{"formula": "loss of one H atom from adsorbed CH3CH(CH2)CH3 to the surface, forming CH3C(CH2)CH3* and H*, on Al-terminated CuAl2(001) (θ phase)", "xc": "RPBE//rev-vdW-DF2", "activation energy from the adsorbed reactant [eV]": 1.03}
{"formula": "cyclo[C(CH2CH3)CH2CH2CH2CH2CH2]* → cyclo[C(CH2CH3)CH2CH2CH2CH2CH]* + H* on Ru(0001)", "xc": "rev-vdW-DF2", "remark": "this method missed its lab check", "activation energy from the adsorbed reactant [eV]": 0.51}
{"formula": "reaction Rh(acac)3* → Rh(CH3C(O)CHC(CH2)O)(acac)2* + H* on Rh(111) precovered with 2.5 CH3 per nm²", "case": "1.57 nm² cell, acac: acetylacetonate", "xc": "r2SCAN+rVV10//rev-vdW-DF2", "remark": "the same calculation in rev-vdW-DF2 missed its lab check on clean surfaces' barriers; the search may have missed a lower arrangement of the layer; the slab's lower magnetic state isn't used", "activation energy from the adsorbed reactant [eV]": 0.41, "transition-state destabilisation relative to the clean surface, both energies referenced to the gas (positive = less stable) [eV]": 0.49}
{"formula": "NH3(ads) → NH2(ads) + H(ads) on Mo(110) at a N(CH3)2 precoverage of 4.5 nm⁻²", "case": "1.12 nm² cell", "xc": "RPBE//rev-vdW-DF2", "remark": "the layer rearranges into a higher form than its reference, and a lower one may exist; the barrier may be too high, as the path starts above the reactants' lowest state; the reactant is unbound in this method, so this means little", "activation energy from the adsorbed reactant [eV]": 0.89}
{"formula": "SiN* decomposition to N* and Si* over the silicon-terminated (111) facet of C54 TiSi2", "xc": "optB88-vdW//rev-vdW-DF2", "remark": "the same calculation in rev-vdW-DF2 missed its lab check", "activation energy from the adsorbed reactant [eV]": 0.57}
{"formula": "*CCN → *C2 + *N over Ir(111)", "xc": "optB88-vdW//rev-vdW-DF2", "remark": "the same calculation in rev-vdW-DF2 missed its lab check", "activation energy from the adsorbed reactant [eV]": 2.56}
{"formula": "the reaction AlClI3* → AlClI2* + I* on Al/Sc-terminated Al3Sc(111)", "xc": "r2SCAN+rVV10//rev-vdW-DF2", "remark": "the same calculation in rev-vdW-DF2 missed its lab check; further bonds break past the saddle", "activation energy from the adsorbed reactant [eV]": 0.21}
{"formula": "the reaction Ti(HI)(NH)I3* → Ti(NH)I3* + HI* on N/Ti-terminated TiN(100)", "xc": "RPBE//rev-vdW-DF2", "remark": "the barrier may be far too high, as the path may not begin at the reactant's lowest pose; only an estimate, as no saddle converged", "activation energy from the adsorbed reactant [eV]": 0.83}
{"formula": "the reaction CH2NH2* → CH2NH* + H* on Si-terminated tetragonal MoSi2(112)", "xc": "RPBE//rev-vdW-DF2", "remark": "the surface itself rearranges", "activation energy from the adsorbed reactant [eV]": 1.28}
{"formula": "the reaction Si2Cl6* → SiCl2SiCl3* + Cl* on Si-terminated CoSi2(111) precovered with 2.0 Co(Cp) per nm²", "case": "1.49 nm² cell", "xc": "r2SCAN+rVV10//rev-vdW-DF2", "remark": "the same calculation in rev-vdW-DF2 missed its lab check on clean surfaces' barriers; the barrier may be too low, as DFT didn't follow the whole path", "activation energy from the adsorbed reactant [eV]": 1.12, "reverse barrier referenced to the products adsorbed separately [eV]": 2.89, "transition-state energy referenced to the vapour-phase reactant [eV]": 0.55}
{"formula": "the reaction Ni(CH3C(CH2)CH3)(tmeda)Cl* → Ni(tmeda)Cl* + CH3C(CH2)CH3* on Al/Ni-terminated NiAl(110)", "case": "tmeda: tetramethylethylenediamine", "xc": "rev-vdW-DF2", "remark": "this method missed its lab check; further bonds break past the saddle", "activation energy from the adsorbed reactant [eV]": 0.63}
{"formula": "CNH2(ads) → CNH(ads) + H(ads) on Si-terminated Mo3Si(110)", "xc": "r2SCAN+rVV10//rev-vdW-DF2", "remark": "the same calculation in rev-vdW-DF2 missed its lab check", "activation energy from the adsorbed reactant [eV]": 1.19}